First-principles data

DFT (LDA) run on Be2Si2As3P (C2) (remark: doubtful: it includes the strain energy of another functional's geometry) finished: energy of mixing from BeSiP2 and BeSiAs2 in the I-42d structure = 3.176 meV/atom